Calculated properties

## Ba(OH)Br (Pnma)
r2SCAN meta-GGA results
Br 4p electron count per atom (filled states): 5.8
VBM-referenced center of mass of the occupied Br 4p partial DOS: -1.00 eV